crystal  method  shortest C–Ru bond length between adsorbate and surface [Å]  shortest O–Ru bond length between adsorbate and surface [Å]  maximum C-C bond length within the adsorbate [Å]  longest C–H bond in the adsorbed species [Å]  r(C–O) within the adsorbate [Å]
CCHCH(O)CCC adsorbed on the Ru (10-11) facet  rev-vdW-DF2  2.00  2.01  1.54  1.10  1.41